DFT results

According to transition-state theory on rev-vdW-DF2//r2SCAN+rVV10, the reaction MoO2Cl2 → MoO2Cl* + Cl* on aminated monoclinic HfO2(001), with 3.8 bridging NH2 and 3.8 bridging OH per nm² (1.06 nm² cell, gas at 10 Pa) (remark: this method missed its lab check on sticking probabilities; a lower path may exist; the slab has a lower form) has a log10 k_fwd (k_fwd in s⁻¹, adsorbed reactant) at 250 °C of 6.0. According to transition-state theory on optB88-vdW//r2SCAN+rVV10, the reaction Ru(tmm)(CO)3 → C7H5O3Ru* + H* (by C-H scission; Ru(tmm)(CO)3 = tricarbonyl(trimethylenemethane)ruthenium) at a full inhibitor layer of butylsilane (bound by SiH3(nBu) → SiC4H10* + H2; 6.3 per nm²) on bare Ru(0001) (1.57 nm² cell, gas at 10 Pa) (remark: not checked against measurements; a surface atom is drawn up, over an unknown barrier; from a constrained structure, not a true saddle; the reference layer relaxed to a lower form; with estimated vibrations) has a log10 k_fwd (k_fwd in s⁻¹, adsorbed reactant) at 250 °C of -66.6. At the transition-state theory on rev-vdW-DF2//r2SCAN+rVV10 level, the reaction [C2H5O]* + MoF6 → F* + [C2H5O]MoF5 at a full inhibitor layer of ethanol (bound by EtOH → C2H5O* + ½ H2; 6.7 per nm²) on bare (110) face of tungsten (1.48 nm² surface unit cell, gas-phase pressure of 10 Pa) (remark: not checked against measurements; from a constrained structure, not a true saddle; the adsorbed precursor is ionized, so this holds only at about one per cell; the top may be a constrained point on the way into the layer; with estimated vibrations) shows a log10 k_fwd (k_fwd in s⁻¹, adsorbed reactant) at 400 °C of -0.4. At the transition-state theory on optB88-vdW//r2SCAN+rVV10 level, the reaction [C6H5N]H* + Hf(NMe2)4 → [C6H5N]Hf(NMe2)3* + HNMe2 (Hf(NMe2)4 = tetrakis(dimethylamido)hafnium) at a full inhibitor layer of aniline (bound by aniline → C6H6N* + H*; 1.4 per nm²) on dried amorphous SiO2, with strained, exposed Si and 1.4 free OH per nm² (1.45 nm² cell, gas at 10 Pa) (remark: not checked against measurements; a higher saddle may lie on the way; an unconfirmed saddle; one patch of a glass that a learned potential made; the slab has a lower form; with estimated vibrations) shows a log10 k_fwd (k_fwd in s⁻¹, adsorbed reactant) at 250 °C of -1.4. According to transition-state theory on rev-vdW-DF2//r2SCAN+rVV10, the reaction Hf(NMe2)4 → C8H23HfN4* + H* (by C-H scission; Hf(NMe2)4 = tetrakis(dimethylamido)hafnium) at a full inhibitor layer of aniline (bound by aniline → C6H6N* + ½ H2; 3.4 per nm²) on bare WC(0001), ending in W (0.88 nm² cell, gas at 10 Pa) (remark: not checked against measurements; crowded by its periodic images; from a constrained structure, not a true saddle; the layer has a lower form; with estimated vibrations) has a log10 k_fwd (k_fwd in s⁻¹, adsorbed reactant) at 250 °C of -11.0. According to transition-state theory on rev-vdW-DF2//r2SCAN+rVV10, the reaction CoCp(CO)2 → Co(CO)2* + C5H5* (CoCp(CO)2 = dicarbonyl(cyclopentadienyl)cobalt) at a full inhibitor layer of aniline (bound by aniline → C6H6N* + ½ H2; 5.4 per nm²), less one molecule per cell, on bare Cu(111) (1.48 nm² cell, gas at 10 Pa) (remark: not checked against measurements; from a constrained structure, not a true saddle; the inhibitors move aside, over an unknown barrier; with estimated vibrations) has a log10 k_fwd (k_fwd in s⁻¹, adsorbed reactant) at 250 °C of -20.2. At the transition-state theory on optB88-vdW//r2SCAN+rVV10 level, the reaction O-[C4H12NSi]* + Mo(NtBu)2(NMe2)2 → O-Mo(NtBu)2(NMe2)* + [C4H12NSi]NMe2 (Mo(NtBu)2(NMe2)2 = bis(tert-butylimido)bis(dimethylamido)molybdenum) at a full inhibitor layer of bis(dimethylamino)dimethylsilane (bound by SiMe2(NMe2)2 + H* → SiC4H12N* + C2H7N; 1.8 per nm²), less one molecule per cell, on a-Al2O3 (7.2 OH/nm²) (1.11 nm² surface unit cell, gas-phase pressure of 10 Pa) (remark: not checked against measurements; an unconfirmed saddle; crowded by its periodic images; one patch of a glass that a learned potential made; other bonds change too; the slab has a lower form; with estimated vibrations) shows a log10 k_fwd (k_fwd in s⁻¹, adsorbed reactant) at 250 °C of -7.2. According to transition-state theory on optB88-vdW//r2SCAN+rVV10, the reaction HfCp(NMe2)3 → Hf(NMe2)3* + C5H5* (HfCp(NMe2)3 = (cyclopentadienyl)tris(dimethylamido)hafnium) on bare TiC(100) (1.21 nm² cell, gas at 10 Pa) (remark: r2SCAN+rVV10 missed its lab check on sticking probabilities; a higher saddle may lie on the way; a structure isn't fully relaxed; the saddle covers only part of the step; with estimated vibrations) has a log10 k_fwd (k_fwd in s⁻¹, adsorbed reactant) at 250 °C of 2.9. At the transition-state theory on optB88-vdW//r2SCAN+rVV10 level, the reaction Si2Cl6 → Si(SiCl3)Cl2* + Cl* at a full inhibitor layer of butanethiol (bound by BuSH → C4H9S* + ½ H2; 5.6 per nm²) on bare TiN(100) (1.78 nm² cell, gas at 10 Pa) (remark: not checked against measurements; from a constrained structure, not a true saddle; the reference layer relaxed to a lower form; with estimated vibrations) shows a log10 k_fwd (k_fwd in s⁻¹, adsorbed reactant) at 400 °C of -14.8. According to transition-state theory on optB88-vdW//r2SCAN+rVV10, the reaction HfCl4 → HfCl3* + Cl* at a full inhibitor layer of butylphosphonic acid (bound by BuPO3H2 → PC4H10O3* + ½ H2; 5.2 per nm²) on uncovered cubic TaN(100) in a distorted form (1.54 nm² surface unit cell, gas-phase pressure of 10 Pa) (remark: not checked against measurements; a structure isn't fully relaxed; from a constrained structure, not a true saddle; its electronic state is in doubt; the ideal slab's distortion is peculiar to this cell; with estimated vibrations) has a log10 k_fwd (k_fwd in s⁻¹, adsorbed reactant) at 250 °C of -53.2. According to transition-state theory on HSE06-D3(BJ)//r2SCAN+rVV10, the reaction MoO2(acac)* + H2 → MoHO(OH)(acac)* on amorphous MoO3 with 4.1 OH per nm² (a model of molybdenum's native oxide), carrying the product of O-H* + MoO2(acac)2 → O-MoO2(acac)* + Hacac (1.46 nm² surface unit cell, gas-phase pressure of 10 Pa) (remark: not checked against measurements; a structure isn't fully relaxed; one patch of a glass that a learned potential made; the precursor's own reaction is doubtful; with estimated vibrations) has a log10 k_fwd (k_fwd in s⁻¹, adsorbed reactant) at 250 °C of -5.0. According to transition-state theory on optB88-vdW//r2SCAN+rVV10, the reaction Mo(C6H6)2 → C12H11Mo* + H* (by C-H scission) on wurtzite-type CoO(0001) surface with a bridging OH coverage of 5.7 nm⁻² (model of the native oxide of Co) (1.40 nm² surface unit cell, gas-phase pressure of 10 Pa) (remark: r2SCAN+rVV10 missed its lab check on sticking probabilities; a lower path may exist; this method nearly closes the oxide's gap; with estimated vibrations) has a log10 k_fwd (k_fwd in s⁻¹, adsorbed reactant) at 250 °C of -1.8. At the transition-state theory on ωB97M-V//r2SCAN+rVV10 level, the reaction MoOCl3* + H2 → MoHOCl2* + HCl on AlN(0001), with NH2 on three in four of the top Al atoms and NH3 on the rest, carrying the product of N-H* + MoOCl4 → N-MoOCl3* + HCl (1.00 nm² cell, gas at 10 Pa) (remark: not checked against measurements; the polar slab has an unscreened field; the precursor's own reaction is doubtful) shows a log10 k_fwd (k_fwd in s⁻¹, adsorbed reactant) at 250 °C of -0.4, a log10(k_−1/s⁻¹) for the reverse step at 250 °C of 6.5, an Arrhenius activation energy for desorption of the gaseous product at 250 °C of 0.22 eV, a log10 of the first-order rate constant for desorption of the gaseous product in s⁻¹ at 250 °C of 13.0 and a log10 of the reactive uptake coefficient at 250 °C of -12.8. According to transition-state theory on rev-vdW-DF2//r2SCAN+rVV10, the reaction MoO2(acac)* + H2 → MoHO(OH)(acac)* on hydroxylated monoclinic ZrO2(-111), with 4.5 bridging OH per nm², carrying the product of O-H* + MoO2(acac)2 → O-MoO2(acac)* + Hacac (1.33 nm² surface unit cell, gas-phase pressure of 10 Pa) (remark: not checked against measurements; with estimated vibrations) has a log10 k_fwd (k_fwd in s⁻¹, adsorbed reactant) at 250 °C of -2.2. According to transition-state theory on rev-vdW-DF2//r2SCAN+rVV10, the reaction HfCl4 → HfCl3* + Cl* at a full inhibitor layer of butylphosphonic acid (bound by BuPO3H2 → PC4H10O3* + ½ H2; 4.8 per nm²) on bare (111) face of platinum (1.67 nm² surface unit cell, gas-phase pressure of 10 Pa) (remark: not checked against measurements; from a constrained structure, not a true saddle; the inhibitors move aside, over an unknown barrier; with estimated vibrations) has a log10 k_fwd (k_fwd in s⁻¹, adsorbed reactant) at 250 °C of -10.8. According to transition-state theory on rev-vdW-DF2//r2SCAN+rVV10, the reaction O-[C5H13O2Si]* + MoCl5 → O-MoCl4* + [C5H13O2Si]Cl at a full inhibitor layer of trimethoxy(propyl)silane (bound by Si(nPr)(OMe)3 + H* → SiC5H13O2* + CH4O; 1.6 per nm²), less one molecule per cell, on a-Ta2O5 (4.7 OH/nm²) (1.27 nm² surface unit cell, gas-phase pressure of 10 Pa) (remark: not checked against measurements; a higher saddle may lie on the way; from a constrained structure, not a true saddle; one patch of a glass that a learned potential made; the slab has a lower form; with estimated vibrations) has a log10 k_fwd (k_fwd in s⁻¹, adsorbed reactant) at 400 °C of -9.5. At the transition-state theory on optB88-vdW//r2SCAN+rVV10 level, the reaction N-H* + Ru(dmbd)(CO)3 → N-Ru(CO)3(dmbd·H)* (Ru(dmbd)(CO)3 = tricarbonyl(2,3-dimethylbutadiene)ruthenium) on β-Si3N4(0001) (surface groups per nm²: 6.0 Si-H, 6.0 NH) (1.50 nm² surface unit cell, gas-phase pressure of 10 Pa) (remark: r2SCAN+rVV10 missed its lab check on sticking probabilities; a lower path may exist; with estimated vibrations) shows a log10 k_fwd (k_fwd in s⁻¹, adsorbed reactant) at 250 °C of -16.7.